First-principles data

MACE-MPA-0+D3(BJ) (machine-learned potential) run on S2 Se1 Te2 Zn5 (R3m, no. 160) finished: formation energy per atom = -0.6 eV/atom
HISS run on Mo1 N2 Ti1 (Amm2, no. 38), lattice fixed to that of WMoN2 finished: computed E_gap = 0.0 eV
rigid-ion Morse (force field) run on rutile GeO2 (P4_2/mnm, no. 136), +2% strain applied along the [001] axis finished: E_strained − E_unstrained = 5.181 meV per atom, applied uniaxial stress (σ > 0 for tension) = 8.670 GPa
HSE06 run on Al1 As6 In5 (P-4m2, no. 115) finished: computed E_gap = 0.7 eV
r2SCAN run on Pb3 S2 Te1 (P-3m1, no. 164) (remark: without LO-TO splitting) finished: highest-frequency Γ mode without LO–TO splitting = 222 cm^-1
HSE06 run on Cs2PtCl2Br2 (Pmm2) finished: bulk modulus B_0 = 9 GPa
PBEsol run on Al2PSb (P3m1), -3% uniaxial strain along [11-20] (remark: without LO-TO splitting) finished: highest-frequency Γ mode without LO–TO splitting = 413 cm^-1
HSE06 run on Ga2 Na2 O1 Se3 (C2, no. 5), -1% strain applied along the [010] axis finished: computed lowest direct bandgap = 3.017 eV
rVV10 run on Br6 Cu2 Mo1 (R-3, no. 148) finished: volume = 26 Å3/atom
HSE12s run on In1 Nb3 (P4/mmm, no. 123) finished: DOS near E_F (about ±0.2 eV) = 0.469 states/eV per atom
r2SCAN run on Ca1 Hf1 O7 Si2 (C2, no. 5) finished: electron band mass = 0.63 m_0
r2SCAN run on zinc blende BP, -3.6% biaxial (111) strain at constant perpendicular cell length finished: E_strained − E_unstrained = 48.98 meV per atom, mean in-plane normal stress in the tension-positive convention = -20.02 GPa